First-principles data

- α-quartz SiO<sub>2</sub> (space group P3<sub>2</sub>21), Mg dopant on a Si site paired with a C dopant on an O site (MgSi–CO), charge 0, spin 1, about C1 symmetry, nucleus: Si with 4 O at 1.59 to 1.69 Å, 2.75 Å from the atom with the most spin: DFT-HSE06 (remark: the ground state is unsure) net spin on the atom (in its Voronoi cell) 0.018 electrons, net s spin on the atom (in its PAW sphere) 0.005 electrons, net p spin on the atom (in its PAW sphere) 0.009 electrons, net d spin on the atom (in its PAW sphere) 0.005 electrons
- zinc-blende SiC, B dopant on a C site (BC), 3C polytype, charge +1, spin 1, about C3v symmetry, nucleus: Si with 3 C at 1.86 to 1.88 Å and 1 B at 2.02 Å, 2.02 Å from the atom with the most spin, mean of 3 alike: DD-PBE0 on HSE06 geometries (remark: the ground state is unsure) net spin on the atom (in its Voronoi cell) 0.089 electrons
- diamond cubic Si, As–vacancy pair (E center) (VSi–AsSi), charge 0, spin 1/2, about Cs symmetry, nucleus: Si with 4 Si at 2.36 Å, 5.91 Å from the atom with the most spin: PBEsol on HSE06 geometries net spin on the atom (in its Voronoi cell) 0.016 electrons
- beta-Si<sub>3</sub>N<sub>4</sub> (space group P6<sub>3</sub>/m), C dopant on a Si site (CSi), charge +1, spin 1/2, about Cs symmetry, nucleus: Si with 4 N at 1.73 to 1.75 Å, 3.34 Å from the atom with the most spin, mean of 2 alike: PBEsol on HSE06 geometries net spin on the atom (in its Voronoi cell) 0.001 electrons